First-principles data

Calculations on CoInSb (space group F4̄3m, #216) with PBEsol (remark: without LO-TO splitting) yield a highest Γ-point phonon frequency of 182 cm^-1.